Relaxed structures from a DFT study of these cases:
- atomic F on the Al-terminated NiAl(100) surface; 1.5 F atoms/nm²
- subsurface interstitial F under the Al-terminated NiAl(100) surface; 1.5 F atoms/nm²
- inward diffusion of F at the Al-terminated NiAl(100) surface; 1.5 F atoms/nm²
- outward diffusion of F at the Al-terminated NiAl(100) surface; 1.5 F atoms/nm²
- the transition state for diffusion of F into the Al-terminated NiAl(100) surface; 1.5 F atoms/nm²

They can include metastable forms, forms that only their symmetry keeps from distorting, and reference structures, such as a clean host or a free molecule. Many lattices were held, and may come from another functional. Learned potentials proposed many of the starting structures, and made any amorphous part.

A slab (40 Al, 1 F and 32 Ni atoms), relaxed in rev-vdW-DF2 with the first 24 atoms held:
73
Lattice="8.1419 0 0 0 8.1419 0 0 0 25" pbc="T T F"
Al 2.035 0 5.5
Al 6.106 0 5.5
Al 0 2.035 5.5
Al 4.071 2.035 5.5
Al 2.035 4.071 5.5
Al 6.106 4.071 5.5
Al 0 6.106 5.5
Al 4.071 6.106 5.5
Ni 0 0 6.939
Ni 4.071 0 6.939
Ni 2.035 2.035 6.939
Ni 6.106 2.035 6.939
Ni 0 4.071 6.939
Ni 4.071 4.071 6.939
Ni 2.035 6.106 6.939
Ni 6.106 6.106 6.939
Al 2.035 0 8.379
Al 6.106 0 8.379
Al 0 2.035 8.379
Al 4.071 2.035 8.379
Al 2.035 4.071 8.379
Al 6.106 4.071 8.379
Al 0 6.106 8.379
Al 4.071 6.106 8.379
Ni 4.072 0 9.828
Ni 8.141 0 9.828
Ni 2.036 2.034 9.842
Ni 6.106 2.035 9.828
Ni 4.072 4.071 9.841
Ni 8.141 4.071 9.841
Ni 2.035 6.108 9.842
Ni 6.106 6.107 9.828
Al 2.036 0 11.258
Al 6.107 0 11.256
Al 4.074 2.033 11.258
Al 8.139 2.032 11.258
Al 2.035 4.071 11.26
Al 6.106 4.071 11.258
Al 4.074 6.11 11.258
Al 8.139 6.109 11.258
Ni 4.081 0.001 12.683
Ni 8.132 -0.001 12.683
Ni 2.036 2.023 12.675
Ni 6.107 2.025 12.683
Ni 4.083 4.072 12.675
Ni 8.13 4.071 12.675
Ni 2.035 6.118 12.676
Ni 6.106 6.117 12.683
Al 2.035 0 14.137
Al 4.09 2.019 14.128
Al 8.124 2.017 14.128
Al 2.035 4.07 14.096
Al 6.106 4.072 14.137
Al 4.089 6.126 14.128
Al 8.123 6.123 14.128
Al 6.106 0 14.168
Ni 2.038 2.046 15.552
Ni 0.011 4.069 15.551
Ni 4.059 4.073 15.551
Ni 2.034 6.094 15.551
Ni 4.108 0.003 15.731
Ni 6.109 2 15.73
Ni 6.104 6.144 15.732
Ni 8.106 8.14 15.73
Al 2.036 0 16.962
Al 0.053 2.086 16.955
Al 4.022 2.09 16.955
Al 2.035 4.07 16.969
Al 6.106 4.072 16.963
Al 0.049 6.053 16.955
Al 4.018 6.057 16.956
Al 6.107 0.001 17.161
F 6.107 0.007 18.861

A slab (40 Al, 1 F and 32 Ni atoms), relaxed in rev-vdW-DF2 with the first 24 atoms held:
73
Lattice="8.1419 0 0 0 8.1419 0 0 0 25" pbc="T T F"
Al 2.035 0 5.5
Al 6.106 0 5.5
Al 0 2.035 5.5
Al 4.071 2.035 5.5
Al 2.035 4.071 5.5
Al 6.106 4.071 5.5
Al 0 6.106 5.5
Al 4.071 6.106 5.5
Ni 0 0 6.939
Ni 4.071 0 6.939
Ni 2.035 2.035 6.939
Ni 6.106 2.035 6.939
Ni 0 4.071 6.939
Ni 4.071 4.071 6.939
Ni 2.035 6.106 6.939
Ni 6.106 6.106 6.939
Al 2.035 0 8.379
Al 6.106 0 8.379
Al 0 2.035 8.379
Al 4.071 2.035 8.379
Al 2.035 4.071 8.379
Al 6.106 4.071 8.379
Al 0 6.106 8.379
Al 4.071 6.106 8.379
Ni 0.001 0.001 9.833
Ni 2.038 2.038 9.842
Ni 6.11 2.033 9.832
Ni 4.069 4.069 9.842
Ni 8.139 4.073 9.832
Ni 2.033 6.11 9.832
Ni 6.105 6.105 9.833
Ni 4.073 8.139 9.832
Al 2.035 0.007 11.258
Al 0.007 2.035 11.258
Al 4.077 2.03 11.256
Al 2.03 4.077 11.256
Al 6.1 4.07 11.257
Al 4.07 6.1 11.257
Al 8.134 6.113 11.258
Al 6.113 8.134 11.258
Ni 0.006 0.006 12.701
Ni 2.045 2.046 12.681
Ni 6.119 2.027 12.665
Ni 4.061 4.061 12.681
Ni 8.128 4.078 12.665
Ni 2.027 6.12 12.665
Ni 6.098 6.099 12.701
Ni 4.078 8.129 12.665
Al 6.102 0.003 14.132
Al 4.113 1.991 14.12
Al 8.137 2.067 14.132
Al 6.11 4.037 14.134
Al 1.991 4.114 14.12
Al 0.002 6.102 14.132
Al 4.037 6.11 14.133
Al 2.067 8.138 14.132
Ni 2.081 2.081 15.502
Ni 4.024 4.024 15.505
Ni 0.017 0.017 15.557
Ni 6.086 6.086 15.558
Ni 6.148 1.982 15.738
Ni 8.099 4.121 15.737
Ni 1.983 6.148 15.738
Ni 4.121 8.099 15.737
Al 2.037 0.087 16.963
Al 0.087 2.037 16.964
Al 4.059 2.045 16.977
Al 2.045 4.059 16.977
Al 6.02 4.066 16.966
Al 4.066 6.02 16.966
Al 8.08 6.166 17.011
Al 6.166 8.079 17.012
F 7.125 7.124 18.366

A slab (40 Al, 1 F and 32 Ni atoms), relaxed in rev-vdW-DF2 with the first 24 atoms held:
73
Lattice="8.1419 0 0 0 8.1419 0 0 0 25" pbc="T T F"
Al 2.035 0 5.5
Al 6.106 0 5.5
Al 0 2.035 5.5
Al 4.071 2.035 5.5
Al 2.035 4.071 5.5
Al 6.106 4.071 5.5
Al 0 6.106 5.5
Al 4.071 6.106 5.5
Ni 0 0 6.939
Ni 4.071 0 6.939
Ni 2.035 2.035 6.939
Ni 6.106 2.035 6.939
Ni 0 4.071 6.939
Ni 4.071 4.071 6.939
Ni 2.035 6.106 6.939
Ni 6.106 6.106 6.939
Al 2.035 0 8.379
Al 6.106 0 8.379
Al 0 2.035 8.379
Al 4.071 2.035 8.379
Al 2.035 4.071 8.379
Al 6.106 4.071 8.379
Al 0 6.106 8.379
Al 4.071 6.106 8.379
Ni 0.009 0 9.839
Ni 4.058 0.013 9.844
Ni 2.049 2.022 9.845
Ni 6.098 2.036 9.839
Ni 0.006 4.065 9.822
Ni 4.071 4.062 9.839
Ni 2.035 6.114 9.839
Ni 6.101 6.112 9.821
Al 6.102 0.01 11.247
Al 0.006 2.025 11.248
Al 2.045 4.065 11.248
Al 6.103 4.068 11.249
Al 4.06 6.111 11.246
Al 4.075 2.04 11.296
Al 0.003 6.109 11.25
Al 2.031 8.137 11.295
Ni 0.036 4.035 12.586
Ni 6.068 6.145 12.582
Ni 8.111 0.047 12.711
Ni 2.027 2.042 12.717
Ni 6.135 1.985 12.708
Ni 4.022 4.102 12.711
Ni 2.084 6.078 12.708
Ni 4.08 8.132 12.716
Al 6.011 3.972 14.006
Al 0.099 6.202 14.012
Al 2.047 0.008 14.18
Al 4.061 2.023 14.179
Al 0.022 2.073 14.229
Al 1.997 4.047 14.228
Al 4.107 6.129 14.232
Al 6.084 8.107 14.232
F 7.102 5.109 14.963
Ni 6.137 2.104 15.626
Ni 4.13 4.099 15.625
Ni 1.973 6.07 15.628
Ni 8.111 8.084 15.63
Ni 4.034 0.037 15.713
Ni 2.074 1.994 15.704
Ni 0.265 3.813 16.245
Ni 5.848 6.383 16.272
Al 4.087 2.053 17.069
Al 6.108 4.078 17.077
Al 0.002 6.106 17.086
Al 2.018 8.122 17.067
Al 6.068 0.248 17.268
Al 0.048 1.81 17.259
Al 2.267 4.023 17.262
Al 3.835 6.144 17.259

A slab (40 Al, 1 F and 32 Ni atoms), relaxed in rev-vdW-DF2 with the first 24 atoms held:
73
Lattice="8.1419 0 0 0 8.1419 0 0 0 25" pbc="T T F"
Al 2.035 0 5.5
Al 6.106 0 5.5
Al 0 2.035 5.5
Al 4.071 2.035 5.5
Al 2.035 4.071 5.5
Al 6.106 4.071 5.5
Al 0 6.106 5.5
Al 4.071 6.106 5.5
Ni 0 0 6.939
Ni 4.071 0 6.939
Ni 2.035 2.035 6.939
Ni 6.106 2.035 6.939
Ni 0 4.071 6.939
Ni 4.071 4.071 6.939
Ni 2.035 6.106 6.939
Ni 6.106 6.106 6.939
Al 2.035 0 8.379
Al 6.106 0 8.379
Al 0 2.035 8.379
Al 4.071 2.035 8.379
Al 2.035 4.071 8.379
Al 6.106 4.071 8.379
Al 0 6.106 8.379
Al 4.071 6.106 8.379
Ni 4.069 0.008 9.841
Ni 2.031 2.027 9.833
Ni 6.111 2.026 9.841
Ni 0.011 4.073 9.838
Ni 4.073 4.076 9.813
Ni 2.023 6.109 9.834
Ni 6.115 6.12 9.836
Ni 8.132 8.13 9.852
Al 4.076 2.041 11.25
Al 6.126 4.077 11.234
Al 4.065 6.122 11.233
Al 6.101 0.008 11.288
Al 8.139 2.025 11.264
Al 2.04 4.072 11.262
Al 0.002 6.102 11.291
Al 2.024 8.129 11.271
Ni 2.034 2.027 12.649
Ni 4.126 4.139 12.557
Ni 6.124 2.084 12.721
Ni 8.128 4.063 12.677
Ni 2.073 6.093 12.744
Ni 6.064 6.097 12.709
Ni 4.044 8.088 12.688
Ni 8.138 8.121 12.714
Al 4.112 1.933 14.012
Al 1.935 4.106 14.118
Al 2.024 0.014 14.204
Al 0.046 1.999 14.155
Al 6.116 4.114 14.175
Al 8.113 6.081 14.175
Al 6.086 8.109 14.159
Al 4.053 6.144 14.277
F 3.504 3.433 14.955
Ni 6.155 1.993 15.565
Ni 0.009 3.958 15.612
Ni 8.091 8.064 15.612
Ni 4.04 0.182 15.661
Ni 2.008 6.143 15.732
Ni 6.018 6.187 15.774
Ni 1.807 1.828 15.95
Ni 4.031 4.755 16.581
Al 4.047 2.258 16.933
Al 6.176 4.041 17.023
Al 8.077 6.062 17.013
Al 6.14 0.093 17.105
Al 1.858 4.045 17.132
Al 8.003 1.986 17.197
Al 1.86 8.081 17.263
Al 4.061 6.729 17.609

A slab (40 Al, 1 F and 32 Ni atoms), relaxed in rev-vdW-DF2 with the first 24 atoms held:
73
Lattice="8.1419 0 0 0 8.1419 0 0 0 25" pbc="T T F"
Al 2.035 0 5.5
Al 6.106 0 5.5
Al 0 2.035 5.5
Al 4.071 2.035 5.5
Al 2.035 4.071 5.5
Al 6.106 4.071 5.5
Al 0 6.106 5.5
Al 4.071 6.106 5.5
Ni 0 0 6.939
Ni 4.071 0 6.939
Ni 2.035 2.035 6.939
Ni 6.106 2.035 6.939
Ni 0 4.071 6.939
Ni 4.071 4.071 6.939
Ni 2.035 6.106 6.939
Ni 6.106 6.106 6.939
Al 2.035 0 8.379
Al 6.106 0 8.379
Al 0 2.035 8.379
Al 4.071 2.035 8.379
Al 2.035 4.071 8.379
Al 6.106 4.071 8.379
Al 0 6.106 8.379
Al 4.071 6.106 8.379
Ni 4.095 0.004 9.823
Ni 6.088 2.06 9.835
Ni 4.088 4.059 9.835
Ni 8.118 4.088 9.836
Ni 2.032 6.081 9.824
Ni 6.119 6.088 9.833
Ni 0.015 0.019 9.886
Ni 2.016 2.021 9.886
Al 2.115 8.062 11.127
Al 2.038 4.116 11.21
Al 6.061 8.139 11.207
Al 4.06 2.021 11.315
Al 8.106 2.071 11.292
Al 6.115 4.062 11.308
Al 0.015 6.117 11.314
Al 4.102 6.076 11.281
Ni 2.137 5.956 12.742
Ni 4.226 8.04 12.743
F 1.614 0.422 12.828
Ni 6.076 2.025 12.751
Ni 2.083 2.452 12.771
Ni 0.008 4.103 12.751
Ni 4.125 4.06 12.762
Ni 6.117 6.052 12.759
Ni 7.726 8.094 12.768
Al 4.071 1.995 14.227
Al 8.07 2.107 14.239
Al 0.036 6.112 14.23
Al 6.036 0.004 14.338
Al 2.024 4.148 14.333
Al 6.114 4.064 14.254
Al 4.12 6.058 14.271
Al 2.219 7.974 14.467
Ni 0.057 0.056 15.606
Ni 1.985 1.994 15.602
Ni 6.042 2.057 15.829
Ni 4.053 3.996 15.752
Ni 8.113 4.142 15.83
Ni 6.172 6.117 15.769
Ni 2.105 6.046 15.928
Ni 4.146 8.059 15.945
Al 0.003 2.04 17.1
Al 3.989 2.003 17.144
Al 0.031 6.191 17.149
Al 2.007 0.037 17.2
Al 6.225 0.01 17.164
Al 2.025 3.966 17.16
Al 6.091 4.077 17.151
Al 4.153 6.006 17.186

A slab (40 Al, 1 F and 32 Ni atoms), relaxed in rev-vdW-DF2 with the first 24 atoms held:
73
Lattice="8.1419 0 0 0 8.1419 0 0 0 25" pbc="T T F"
Al 2.035 0 5.5
Al 6.106 0 5.5
Al 0 2.035 5.5
Al 4.071 2.035 5.5
Al 2.035 4.071 5.5
Al 6.106 4.071 5.5
Al 0 6.106 5.5
Al 4.071 6.106 5.5
Ni 0 0 6.939
Ni 4.071 0 6.939
Ni 2.035 2.035 6.939
Ni 6.106 2.035 6.939
Ni 0 4.071 6.939
Ni 4.071 4.071 6.939
Ni 2.035 6.106 6.939
Ni 6.106 6.106 6.939
Al 2.035 0 8.379
Al 6.106 0 8.379
Al 0 2.035 8.379
Al 4.071 2.035 8.379
Al 2.035 4.071 8.379
Al 6.106 4.071 8.379
Al 0 6.106 8.379
Al 4.071 6.106 8.379
Ni 4.078 0.001 9.834
Ni 2.036 2.041 9.831
Ni 6.099 2.045 9.834
Ni 4.067 4.072 9.835
Ni 8.135 4.069 9.84
Ni 2.041 6.097 9.831
Ni 6.104 6.102 9.838
Ni 0.004 8.139 9.844
Al 6.114 0.005 11.262
Al 4.066 2.048 11.268
Al 8.136 2.037 11.262
Al 2.026 4.067 11.274
Al 6.088 4.076 11.28
Al 0.005 6.094 11.265
Al 4.074 6.102 11.27
Al 2.05 8.136 11.259
Ni 4.089 0.008 12.674
Ni 2.031 2.027 12.697
Ni 6.09 2.051 12.699
Ni 8.111 4.056 12.705
Ni 2.055 6.097 12.701
Ni 6.105 6.112 12.705
Ni 0.028 8.132 12.655
Ni 4.038 4.083 12.754
Al 6.124 0.016 14.129
Al 4.058 2.036 14.146
Al 8.14 2.018 14.123
Al 0.021 6.089 14.113
Al 2.087 8.13 14.136
Al 1.983 4.051 14.169
Al 6.05 4.082 14.215
Al 4.083 6.14 14.167
Ni 0.08 8.099 15.52
Ni 6.079 2.039 15.58
Ni 8.049 4.038 15.582
Ni 3.954 4.1 15.614
Ni 2.081 6.076 15.631
Ni 6.146 6.154 15.562
Ni 4.153 0.058 15.724
Ni 2.052 1.996 15.665
Al 8.083 2 16.925
Al 8.135 6.08 16.93
Al 6.229 0.011 16.965
Al 4.14 2.117 17.007
Al 4.22 6.13 17.049
Al 2.055 8.092 16.963
Al 1.82 4.023 17.054
F 4.396 2.646 18.753
Al 3.585 4.378 18.858

A slab (40 Al, 1 F and 32 Ni atoms), relaxed in rev-vdW-DF2 with the first 24 atoms held:
73
Lattice="8.1419 0 0 0 8.1419 0 0 0 25" pbc="T T F"
Al 2.035 0 5.5
Al 6.106 0 5.5
Al 0 2.035 5.5
Al 4.071 2.035 5.5
Al 2.035 4.071 5.5
Al 6.106 4.071 5.5
Al 0 6.106 5.5
Al 4.071 6.106 5.5
Ni 0 0 6.939
Ni 4.071 0 6.939
Ni 2.035 2.035 6.939
Ni 6.106 2.035 6.939
Ni 0 4.071 6.939
Ni 4.071 4.071 6.939
Ni 2.035 6.106 6.939
Ni 6.106 6.106 6.939
Al 2.035 0 8.379
Al 6.106 0 8.379
Al 0 2.035 8.379
Al 4.071 2.035 8.379
Al 2.035 4.071 8.379
Al 6.106 4.071 8.379
Al 0 6.106 8.379
Al 4.071 6.106 8.379
Ni 2.05 2.027 9.835
Ni 6.097 2.031 9.841
Ni 0.005 4.068 9.812
Ni 4.079 4.074 9.842
Ni 2.038 6.118 9.834
Ni 6.097 6.111 9.834
Ni 0.002 8.13 9.838
Ni 4.059 0.01 9.853
Al 0.007 2.014 11.233
Al 2.052 4.077 11.233
Al 6.112 4.067 11.25
Al 6.095 0.003 11.264
Al 4.08 2.042 11.288
Al 0 6.099 11.262
Al 4.057 6.119 11.274
Al 2.03 8.139 11.291
Ni 0.071 4.012 12.552
Ni 4.046 0.007 12.713
Ni 8.136 0.011 12.674
Ni 6.157 2.021 12.721
Ni 2.027 2.076 12.709
Ni 4.019 4.099 12.686
Ni 2.018 6.067 12.747
Ni 6.101 6.107 12.657
Al 6.006 4.035 14.013
Al 0.028 6.207 14.125
Al 6.068 8.103 14.147
Al 2.008 0.027 14.176
Al 0.042 2.017 14.174
Al 4.04 2.057 14.159
Al 4.081 6.12 14.2
Al 2.082 4.086 14.278
F 7.536 4.602 14.942
Ni 3.993 0.051 15.61
Ni 6.065 1.986 15.568
Ni 8.024 8.133 15.616
Ni 4.265 4.104 15.662
Ni 2.076 6.13 15.737
Ni 2.119 2.123 15.775
Ni 5.912 6.336 15.921
Ni 0.691 4.109 16.589
Al 6.341 4.101 16.923
Al 1.995 0.063 17.011
Al 8.116 1.963 17.027
Al 4.169 2.003 17.108
Al 8.117 6.28 17.125
Al 6.055 0.132 17.192
Al 4.024 6.275 17.247
Al 2.668 4.081 17.611
